Calculated properties

When BaCuO2 in Pnma, no. 62 is calculated with r2SCAN+U, the largest atomic magnetic moment is 0.57 Bohr magnetons, the saturation magnetization is 0.00 T and the energy of the lowest non-ferromagnetic order relative to the ferromagnetic state is -2.9 meV per magnetic atom. We ran r2SCAN+rVV10 on BiRhRuO6 in P1, no. 1 and found that its largest atomic magnetic moment is 1.28 Bohr magnetons, its saturation magnetization is 0.08 T and its spin polarization ratio at the Fermi energy (absolute value) is 31 %. When CuRuO3 in Cmmm, no. 65 is calculated with r2SCAN, the largest atomic magnetic moment is 1.12 Bohr magnetons, the saturation magnetization is 0.00 T, the spin polarization ratio at the Fermi energy (absolute value) is 0.00 % and the energy of the lowest non-ferromagnetic order relative to the ferromagnetic state is -46 meV per magnetic atom. We ran r2SCAN+U on CaPbCu2F8 in P4/mcc (remark: the magnetic order is undecided) and found that its largest atomic magnetic moment is 0.79 Bohr magnetons, its saturation magnetization is 0.00 T and its energy of the lowest non-ferromagnetic order relative to the ferromagnetic state is -1 meV per magnetic atom.